optB88-vdW//r2SCAN+rVV10 gives the reaction Mo(cht)(CO)3 → Mo(cht)(CO)2* + CO* (Mo(cht)(CO)3 = tricarbonyl(cycloheptatriene)molybdenum) at a full inhibitor layer of pyridine (bound by pyridine → C5H4N* + ½ H2; 4.7 per nm²) on clean tungsten (110) surface (1.48 nm² supercell) (remark: not checked against measurements; a higher saddle may lie on the way; the inhibitors move aside, over an unknown barrier) a transition-state energy relative to the separated reactants of 2.45 eV, an activation barrier from the adsorbed state of 3.21 eV and an inhibitor-induced shift in transition-state energy (inhibited minus uninhibited surface, each at its best site) of 7.27 eV. r2SCAN+rVV10 gives the reaction Mo(PhEt)2 → Mo(PhEt)* + PhEt (Mo(PhEt)2 = bis(ethylbenzene)molybdenum) on amorphous SiO2 with 4.1 F per nm² (1.45 nm² cell) (remark: one patch of a glass that a learned potential made; the slab has a lower form) a Bader atomic charge of the F atom taking part in the reaction, at the transition state of -0.87 e and a Bader atomic charge of the Mo atom taking part in the reaction, at the transition state of 1.12 e. transition-state theory on r2SCAN+rVV10 gives the reaction [C2H5S]* + Ru(EtCp)2 → EtCp* + [C2H5S]Ru(EtCp) (Ru(EtCp)2 = bis(ethylcyclopentadienyl)ruthenium) at a full inhibitor layer of ethanethiol (bound by EtSH → C2H5S* + ½ H2; 6.1 per nm²) on clean copper (111) surface (1.48 nm² surface unit cell, gas-phase pressure of 10 Pa) (remark: not checked against measurements; a higher saddle may lie on the way; a surface atom is drawn up, over an unknown barrier; an inhibitor lifts off the surface, over an unknown barrier; from a constrained structure, not a true saddle; with estimated vibrations) a decadic logarithm of the reaction probability per incident molecule at 250 °C of -40.9. transition-state theory on r2SCAN+rVV10 gives the reaction Hf(MeCp)2Me(OMe) → Hf(MeCp)2(OMe)* + Me* (Hf(MeCp)2Me(OMe) = methoxo(methyl)bis(methylcyclopentadienyl)hafnium) on Ru(0001) with a (2×2) overlayer of 0.25 ML O in hcp hollow sites (1.01 nm² surface unit cell, gas-phase pressure of 10 Pa) (remark: this method missed its lab check on sticking probabilities; a lower path may exist; crowded by its periodic images) an activation energy of the reaction from the adsorbed state, from the local Arrhenius slope at 250 °C of 0.18 eV, a base-10 logarithm of the Arrhenius A factor for reaction from the adsorbed precursor state in s⁻¹ at 250 °C of 13.4, a log10 of the rate constant from the adsorbed state in s⁻¹ at 250 °C of 11.7, a log10 of the reverse rate constant in s⁻¹ at 250 °C of 1.3 and a log₁₀ of the forward reaction rate per surface site (s⁻¹) at 250 °C, back reaction ignored of 4.1.